DFT results

amorphous In-Ga-Zn oxide (In:Ga:Zn = 3:2:1), O atom (bonded to 1 In and 2 Ga; 2.80 Å from the defect) at an O vacancy holding two H (charge +2; as one H on metal and a hydroxyl; the missing O was bonded to 3 In and 1 Ga; nearest metals In at 2.1 Å, In at 2.2 Å, Ga at 2.4 Å, In at 2.4 Å and Ga at 3.7 Å)
functional: DFT (r2SCAN)
remark: such values missed their lab check; a learned potential made the glass
electric quadrupole coupling constant C_Q of the O-17 nucleus: 4.07 MHz
η (EFG): 0.79

In-Ga-Zn oxide (amorphous, 2:1:3 metal atomic ratio), O atom (bonded to 1 Ga and 2 Zn; 3.11 Å from the defect) at an O vacancy holding one H (charge -1; as H on metal; the missing O was bonded to 2 In, 1 Ga and 1 Zn; nearest metals In at 1.8 Å, In at 2.2 Å, Ga at 2.4 Å, Zn at 2.8 Å and Zn at 3.4 Å)
functional: LAK on r2SCAN geometries
remark: such values missed their lab check; a learned potential made the glass; it may ionize in a larger cell; metals trap two of the electrons, and in HSE06 such forms are almost never as stable as charge +1; includes a lasting rearrangement of the glass
electric quadrupole coupling constant C_Q of the O-17 nucleus: 3.02 MHz

amorphous In-Zn oxide (In:Zn = 2:1), O atom (bonded to 3 In and 1 Zn; 3.46 Å from the defect) at an O vacancy (charge +2; the missing O was bonded to 4 In; nearest metals In at 2.1 Å, In at 2.3 Å, In at 2.5 Å, In at 2.6 Å and In at 3.3 Å)
functional: HSE06 on r2SCAN geometries
remark: such values missed their lab check; a learned potential made the glass
electric quadrupole coupling constant C_Q of the O-17 nucleus: 2.49 MHz

In-Ga-Zn oxide (amorphous, 1:1:2 metal atomic ratio), O atom (bonded to 2 Ga and 1 Zn; 3.55 Å from the defect) at an O vacancy holding two H (charge +2; as one H on metal and a hydroxyl; the missing O was bonded to 2 In and 2 Zn; nearest metals Zn at 1.9 Å, In at 2.2 Å, In at 2.5 Å, Zn at 2.6 Å and Ga at 3.3 Å)
functional: DFT (r2SCAN)
remark: such values missed their lab check; a learned potential made the glass
electric quadrupole coupling constant C_Q of the O-17 nucleus: 4.74 MHz
η (EFG): 0.19

amorphous indium gallium oxide with an atomic In:Ga ratio of 1:2, O atom (bonded to 1 In and 2 Ga at 1.87 to 2.09 Å), quenched sample no. 5, free of defects
functional: DFT (r2SCAN)
remark: such values missed their lab check; a learned potential made the glass
electric quadrupole coupling constant C_Q of the O-17 nucleus: 4.00 MHz
η (EFG): 0.66

In-Ga-Zn oxide (amorphous, 4:1:1 metal atomic ratio), O atom (bonded to 3 In and 1 Zn at 2.07 to 2.48 Å), quenched sample no. 6, free of defects
functional: DFT (r2SCAN)
remark: such values missed their lab check; a learned potential made the glass
electric quadrupole coupling constant C_Q of the O-17 nucleus: -3.36 MHz
η (EFG): 0.73

amorphous gallium zinc oxide with an atomic Ga:Zn ratio of 1:1, O atom (bonded to 3 Ga and 1 Zn at 1.92 to 2.22 Å), quenched sample no. 5, free of defects
functional: DFT (r2SCAN)
remark: such values missed their lab check; a learned potential made the glass
electric quadrupole coupling constant C_Q of the O-17 nucleus: 3.70 MHz
η (EFG): 0.74

amorphous gallium zinc oxide with an atomic Ga:Zn ratio of 2:1, O atom (bonded to 3 Ga; 3.22 Å from the defect) at an O vacancy (charge 0; the missing O was bonded to 2 Ga and 2 Zn; nearest metals Zn at 1.6 Å, Zn at 1.6 Å, Ga at 1.9 Å, Ga at 2.5 Å and Ga at 3.5 Å)
functional: DFT (r2SCAN)
remark: such values missed their lab check; a learned potential made the glass
electric quadrupole coupling constant C_Q of the O-17 nucleus: 4.97 MHz
η (EFG): 0.44

In-Ga-Zn oxide (amorphous, 1:3:2 metal atomic ratio), O atom (bonded to 1 In, 1 Ga and 1 Zn; 3.53 Å from the defect) at an O vacancy holding one H (charge -1; as H on metal; the missing O was bonded to 2 Ga and 1 Zn; nearest metals Ga at 1.5 Å, Ga at 1.7 Å, Zn at 2.3 Å, Ga at 3.2 Å and Ga at 3.3 Å)
functional: DFT (r2SCAN)
remark: such values missed their lab check; a learned potential made the glass; metals trap two of the electrons, and in HSE06 such forms are almost never as stable as charge +1
electric quadrupole coupling constant C_Q of the O-17 nucleus: 4.95 MHz
η (EFG): 0.78

In-Ga-Zn oxide (amorphous, 1:4:1 metal atomic ratio), O atom (bonded to 3 In and 1 Ga at 2.00 to 2.30 Å), quenched sample no. 8, free of defects
functional: HSE06 on r2SCAN geometries
remark: such values missed their lab check; a learned potential made the glass
electric quadrupole coupling constant C_Q of the O-17 nucleus: 3.48 MHz

amorphous Ga2O3, O atom (bonded to 2 Ga; 3.05 Å from the defect) at an O vacancy holding one H (charge -1; as H on metal; the missing O was bonded to 3 Ga; nearest metals Ga at 1.6 Å, Ga at 1.9 Å, Ga at 2.1 Å, Ga at 3.2 Å and Ga at 3.4 Å)
functional: LAK on r2SCAN geometries
remark: such values missed their lab check; a learned potential made the glass; metals trap two of the electrons
electric quadrupole coupling constant C_Q of the O-17 nucleus: -5.82 MHz

amorphous indium zinc oxide with an atomic In:Zn ratio of 1:2, O atom (bonded to 1 In and 3 Zn at 1.96 to 2.13 Å), quenched sample no. 6, free of defects
functional: HSE06 on r2SCAN geometries
remark: such values missed their lab check; a learned potential made the glass
electric quadrupole coupling constant C_Q of the O-17 nucleus: 3.61 MHz

In-Ga-Zn oxide (amorphous, 1:3:6 metal atomic ratio), O atom (bonded to 1 Ga and 2 Zn; 3.49 Å from the defect) at an O vacancy holding two H (charge 0; as two H on metals; the missing O was bonded to 1 Ga and 3 Zn; nearest metals Ga at 1.6 Å, Zn at 2.1 Å, Zn at 2.2 Å, Zn at 2.7 Å and Zn at 3.4 Å)
functional: LAK on r2SCAN geometries
remark: such values missed their lab check; a learned potential made the glass; the sign means little, as η is near 1
electric quadrupole coupling constant C_Q of the O-17 nucleus: -4.80 MHz

amorphous Ga-Zn oxide (Ga:Zn = 1:2), O atom (bonded to 1 Ga and 3 Zn; to 1 Ga and 2 Zn without the defect; 2.78 Å from the defect) at interstitial H (charge -1; as H on metal; nearest metals Ga at 1.7 Å, Zn at 1.7 Å, Ga at 2.6 Å, Zn at 2.9 Å and Zn at 3.3 Å)
functional: LAK on r2SCAN geometries
remark: such values missed their lab check; a learned potential made the glass; usually not the lowest form at this charge
electric quadrupole coupling constant C_Q of the O-17 nucleus: 3.51 MHz

amorphous indium gallium oxide with an atomic In:Ga ratio of 1:5, O atom (bonded to 1 In and 2 Ga; 3.06 Å from the defect) at an O vacancy (charge 0; the missing O was bonded to 3 Ga; nearest metals Ga at 1.4 Å, Ga at 1.8 Å, Ga at 2.2 Å, Ga at 3.4 Å and Ga at 3.4 Å)
functional: DFT (r2SCAN)
remark: such values missed their lab check; a learned potential made the glass
electric quadrupole coupling constant C_Q of the O-17 nucleus: 5.09 MHz
η (EFG): 0.18

amorphous indium zinc oxide with an atomic In:Zn ratio of 1:5, O atom (bonded to 4 Zn; 3.44 Å from the defect) at an O vacancy (charge +2; the missing O was bonded to 1 In and 3 Zn; nearest metals Zn at 2.0 Å, Zn at 2.2 Å, Zn at 2.5 Å, In at 2.6 Å and In at 3.3 Å)
functional: DFT (r2SCAN)
remark: such values missed their lab check; a learned potential made the glass
electric quadrupole coupling constant C_Q of the O-17 nucleus: -1.42 MHz
η (EFG): 0.05